monoclinic (P21/c) Hf0.5Zr0.5O2 with Sc on 3.12% of the cation sites and P on 3.12% of the cation sites (stress-free, one quasi-random Hf15Zr15ScPO64 cell) was studied in r2SCAN+rVV10, where its mean Bader charge on P atoms equals 3.85 e.